PBE predicts that a (100) thin film of LaGaAl (thickness t ≈ 13 Å (ordered-cell indices), Zn substitution at the outermost Al sites) has a density of states within about 0.2 eV of the Fermi level of 0.935 states/eV per atom.
LDA predicts that the (112̄0) surface of rhombohedral CoNiSi₄ (R3̄m, No. 166) (slab thickness = 3.8 Å) (remark: doubtful) has a density of states within about 0.2 eV of the Fermi level of 0.501 states/eV per atom.
PBE gives orthorhombic NbMo (Cmmm, No. 65) a density of states within about 0.2 eV of the Fermi level of 0.637 states/eV per atom and a mean Fermi velocity of 7.532 10⁵ m/s.
LDA predicts that the (001) surface of C54 TiSi2 (Fddd) (6.4 Å film) has a density of states within about 0.2 eV of the Fermi level of 0.880 states/eV per atom.
LDA predicts that the (1 1 0) surface of tetragonal CoAgAl₂ (P4/mmm, No. 123) (slab thickness = 4.1 Å) has a density of states within about 0.2 eV of the Fermi level of 0.707 states/eV per atom and a largest spin moment on one atom of 0.627 μB.
PBEsol predicts that the (1 1 0) surface of tetrataenite (NiFe) (slab thickness = 3.5 Å) has a density of states within about 0.2 eV of the Fermi level of 1.039 states/eV per atom and a largest spin moment on one atom of 2.814 μB.
PBE predicts that the (111) surface of Ag (Fm-3m) (21.5 Å film) (remark: doubtful: the differences between the cells may be largely numerical noise or rounding) has a density of states within about 0.2 eV of the Fermi level of 0.292 states/eV per atom.
WC+SOC gives Ru (Fm-3m) a density of states within about 0.2 eV of the Fermi level of 1.046 states/eV per atom and a mean Fermi velocity of 6.883 10⁵ m/s.
PBE gives the (1 1 0) surface of cubic Cr (Im3̄m, No. 229) (slab thickness = 16.1 Å) (remark: doubtful) a density of states within about 0.2 eV of the Fermi level of 0.854 states/eV per atom.
PBE+D3(BJ) predicts that the (0 1 0) surface of monoclinic Cu₂Al₃ (C2/m, No. 12) (slab thickness = 4.4 Å) has a density of states within about 0.2 eV of the Fermi level of 0.410 states/eV per atom.
PBE predicts that rhombohedral PbSn (R3̄m, No. 166) has a density of states within about 0.2 eV of the Fermi level of 0.524 states/eV per atom and a mean Fermi velocity of 13.31 10⁵ m/s.
r²SCAN gives the (1 0 0) surface of orthorhombic Cs₂NF (Imm2, No. 44) (slab thickness = 5.6 Å) a density of states within about 0.2 eV of the Fermi level of 1.166 states/eV per atom.
r²SCAN predicts that the (010) surface of Ti2HfCN2 (Immm) (6.6 Å film) has a density of states within about 0.2 eV of the Fermi level of 0.293 states/eV per atom.
PBE predicts that the (1 0 0) surface of FeB-type TiSi (slab thickness = 6.5 Å) (remark: doubtful) has a density of states within about 0.2 eV of the Fermi level of 0.555 states/eV per atom.
PBE gives the (110) surface of monoclinic CoGe (C2/m) (10.7 Å film) a density of states within about 0.2 eV of the Fermi level of 0.807 states/eV per atom.
PBE gives the (010) surface of TaNb3AsP3 (Cm) (5.0 Å film) a density of states within about 0.2 eV of the Fermi level of 0.764 states/eV per atom.